DFT results

Formula, Symmetry, System, Method, Result
TiPt₃Si₃Ge, Pm, uniaxially strained by -1% along [010], GGA-PBEsol, "density of states within about 0.2 eV of the Fermi level 0.557 states/eV per atom; energy relative to the unstrained cell 0.552 meV/atom; uniaxial stress, positive in tension -1.060 GPa"
fcc Pd, -, -, revPBE, density of states within about 0.2 eV of the Fermi level 2.189 states/eV per atom; mean Fermi velocity 2.865 10⁵ m/s